{"formula": "Ca adatom on free-standing single-layer hexagonal BN with an SW defect", "case": "adatom arriving from the upper side, at its relaxed position, 72-atom periodic layer", "xc": "HSE06+rVV10 on r²SCAN+rVV10 geometries", "remark": "the atom heals the defect", "highest occupied molecular orbital (HOMO) energy with respect to the vacuum on the atom's side of the sheet [eV]": -3.47, "ε_LUMO relative to E_vac on the atom's side [eV]": -2.25}
{"formula": "single Ga atom on free-standing ML h-BN with an N-rich 5-7 tilt grain boundary (N-N bonds, misorientation 21.8°)", "case": "adatom arriving from the upper side, at its relaxed position, 96-atom periodic layer", "xc": "r²SCAN+rVV10", "remark": "the cell has a second, opposite boundary", "highest occupied molecular orbital (HOMO) energy with respect to the vacuum on the atom's side of the sheet [eV]": -5.30, "ε_LUMO relative to E_vac on the atom's side [eV]": -4.10}